Calculated properties

[LAK ΔSCF on r²SCAN geometries] InGaZnO4 (amorphous, quench rate = 3 K/ps), O atom (neighbours Ga at 1.84 Å (which has 4 O), Ga at 1.97 Å (5 O), In at 2.15 Å (6 O)), defect-free, quenched sample 8 (remark: not checked against measurements; a learned potential made the glass): O 1s BE shift vs. mean O BE of the defect-free film = -0.46 eV